First-principles data

TaSi2 (Fm-3m) / DFT (PBEsol) / density 7.314 g/cm³ / mean distance to the nearest neighbour 2.595 Å / lattice constant a 5.994 Å / shortest distance from Ta to another atom 2.595 Å [experiment: TaSi2 (hexagonal, P6222): density = 9.14 g/cm³ (theoretical density)]
TaNb₂W₃C₅ (No. 8), +1% biaxial strain parallel to (010) / MACE-MPA-0 (machine-learned potential) / volume 12.0 Å³ per atom